Simulation summary

Compound & Case & Method & Remark & Result \\
\hline
gas-phase reaction Pt(CH3)2(CO)2 → Pt(CH3)(CO)2 + CH3 & - & rev-vdW-DF2//PBE0-D3(BJ) & not checked against measurements & reaction enthalpy at 298 K 254.9 kJ/mol \\
gas-phase reaction Mo(NMe2)6 → MoH(NMe2)5 + MeN=CH2 & - & PBE0-D3(BJ) & not checked against measurements & reaction enthalpy at 298 K 175.5 kJ/mol; reaction entropy at 298 K and 1 bar 230 J/(mol K) \\
gas-phase reaction SbH2(NEtMe) → SbH2(NHMe) + C2H4 & - & r²SCAN-D4//PBE0-D3(BJ) & not checked against measurements & reaction enthalpy at 298 K 81.1 kJ/mol \\
gas-phase ligand exchange Pt(CH3)2(cod) + SiH2Cl2 → Pt(CH3)(cod)Cl + SiH2ClCH3 & cod: 1,5-cyclooctadiene & PBE0-D3(BJ)//ωB97X-D3(BJ) & not checked against measurements & reaction enthalpy at 298 K -37.4 kJ/mol \\